Cl6 Co1 Hg1 K1 in C2, no. 5 by r2SCAN+U+rVV10 shifted to the HSE06 gap => n_∞ 1.79, electronic contribution to the dielectric constant 3.19, refractive index at 589 nm 1.91, birefringence in the long-wavelength limit 0.217, birefringence at 589 nm 0.274, direct-transition absorption onset at α = 1 × 10⁴ cm⁻¹ 2.49 eV
Cr1 Ni15 Sn4 in P4/mmm, no. 123 by DFT-r2SCAN => N(E_F) with SOC 0.58 per eV per atom
Ca2Pd3ZnAs4 in P-4m2 by DFT-r2SCAN => hyperbolic window width 0.00 eV, average imaginary part of the interband relative permittivity (800–2500 nm) 30
Ge6 Sc1 V6 in P6/mmm, no. 191 by DFT-r2SCAN => average net Bader charge per Sc atom 1.53 e, average net Bader charge per V atom 0.69 e, average net Bader charge per Ge atom -0.94 e
Ca1 Ge3 Ir1 in I4mm, no. 107 by DFT-r2SCAN => CIELAB lightness L* 77, a* 7, CIELAB b* 4, colour coordinate C* (CIELAB) 9
Y6C2SeS3 in C2/m by DFT-r2SCAN => plasma energy 3.37 eV, r.m.s. Fermi speed 5.74 ×10⁵ m/s, ρλ 25.9 ×10⁻¹⁶ Ω m², min. plasma freq. 2.89 eV, ħω_p (max) 3.74 eV, best-axis ρλ 21.1 ×10⁻¹⁶ Ω m²
Pb5 S6 Sr1 in C2/m, no. 12 by r2SCAN+rVV10 => conduction-band density-of-states effective mass 0.30 mₑ, effective density of states at the conduction band edge at 300 K 4e+18 per cm³, energy of the next conduction band above the lowest one 0.79 eV, effective mass of a hole (m*_h) 0.36 mₑ, valence band DOS mass 0.46 mₑ, valence band effective density of states N_v at 300 K 7.8e+18 per cm³
NH4NaPO3F·H2O in Pc, no. 7 by r2SCAN+rVV10 => compression modulus 36 GPa